Compound	System	Functional	Remark	Result
adsorbate-free Ru (0001) facet	surface Ru atom (bonded to 9 Ru, and to Cl of the adsorbate; level with the adsorbate-free surface's top heavy atom; one of 3 alike) beside reacted ClF3 (split into Cl (on Ru) and 3 × F (on Ru)), adsorbed at an areal density of 0.99/nm²	r2SCAN ΔSCF on r2SCAN+rVV10 geometries	its lab check passed, but had no case like this; other products may be lower	Ru 3d5/2 BE (vs. EF, one-point calibration to experiment) 279.74 eV; ΔBE(Ru 3d5/2) vs. the substrate peak -0.26 eV; initial-state term of ΔEB(Ru 3d5/2) relative to the substrate line -0.21 eV; Ru 3d5/2 core-level shift from the substrate line (final-state part only) -0.05 eV
bare (110) face of RuAl	surface Ru atom (bonded to 6 Al and 4 Ru, and to I of the adsorbate; 0.1 Å above the adsorbate-free surface's top heavy atom; one of 2 alike) beside intact adsorbed SiH2I2, adsorbed at an areal density of 1.00/nm²	PBEsol ΔSCF on r2SCAN+rVV10 geometries	its lab check passed, but had no case like this; its calibration, in a metal, may not carry over; at best metastable, as a reacted form is lower	Ru 3d5/2 BE (vs. EF, one-point calibration to experiment) 278.80 eV